DFT results

[r²SCAN] Sr2Ni12P7 (space group P-6): unscreened free-carrier plasma energy ħω_p = 2.50 eV, lowest bare plasma energy over all polarisations = 1.63 eV, lowest-energy plasmon = 18.54 eV, plasmonic figure of merit −ε′/ε″ at 633 nm = 0.27, solar absorptance α_s (opaque) = 43 %, daylight transmittance of a 10 nm film = 34 %
[r²SCAN] ordered Cs1.5K0.5OsO4 (space group P-3m1): mean Bader atomic volume of cesium = 35.4 Å^3, mean Bader atomic volume of potassium = 18.8 Å^3, mean Bader atomic volume of osmium = 14.5 Å^3, mean Bader atomic volume of oxygen = 18.5 Å^3
[r²SCAN+rVV10] C14H15NO2 (space group P-1): ΔE(VB1–VB2) = 0.01 eV
[r²SCAN] Pt2AuIn2 (space group P4/mbm): σ_abs/V for a small spherical nanoparticle in water at λ = 400–700 nm = 22 μm²/μm³, σ_abs/V for a small spherical nanoparticle in water at λ = 700–1350 nm = 5.0 μm²/μm³
[HSE] TlMo2O2Cl7 (space group P-1): calculated E_g^dir = 2.69 eV
[r²SCAN+rVV10] CaCdSnCl6 (space group P-31c): shortest Cd–Cl bond length = 2.63 angstrom, shortest Ca–Cl bond length = 2.72 angstrom, shortest Sn–Cl bond length = 2.84 angstrom
[r²SCAN] Pd4Au3Ge (space group I4/mmm): Im ε_inter at ħω = 0.5 eV = 63, Im ε_inter at ħω = 0.75 eV = 46, Im ε_inter at ħω = 1 eV = 44, Im ε_inter at ħω = 1.25 eV = 34, Im ε_inter at ħω = 1.5 eV = 23, Im ε_inter at ħω = 2 eV = 17
[r²SCAN+rVV10] Ca2CdBiP (space group Cmc21): hole effective mass along the a axis = 0.15 m_e, hole effective mass along c = 1.6 m_e